{"formula": "Fr2NiH2F2", "sg": "Fmmm", "xc": "HSE", "heat of formation [eV per atom]": -1.33}
{"formula": "YAg8", "sg": "I4/mmm", "xc": "r²SCAN", "length of lattice vector a [angstrom]": 8.867, "cell parameter along the c axis [angstrom]": 4.258, "density ρ [g cm⁻³]": 9.443, "nearest-neighbor distance averaged over all atoms [angstrom]": 2.886, "minimum distance between any two atoms [angstrom]": 2.862}
{"formula": "TiVSn2S8", "sg": "P2/m", "case": "sheet, 1 layer", "xc": "r²SCAN", "magnetization M [Bohr magnetons per atom]": 0.08}
{"formula": "MoW6", "sg": "Fmmm", "xc": "r2SCAN+SOC", "DOS within ~0.4 eV of E_F [states/eV per atom]": 0.439}
{"formula": "MoSSe", "sg": "R3m", "case": "2D sheet, 4-layer", "xc": "HSE06+D3", "remark": "doubtful", "CBM depth below vacuum [eV]": 3.54}
{"formula": "ScNaS2(11-20) surface", "sg": "R-3m", "case": "3.7 Å slab", "xc": "GGA-PBEsol", "calculated band-gap energy [eV]": 2.78}
{"formula": "Ni5Ge(100) surface", "sg": "Cmmm", "case": "10.6 Å slab", "xc": "GGA-PBEsol", "magnetization M [Bohr magnetons per atom]": 0.16}
{"formula": "NbTa2Si2", "sg": "P4/mbm", "xc": "HSE", "calculated band-gap energy [eV]": 0.00}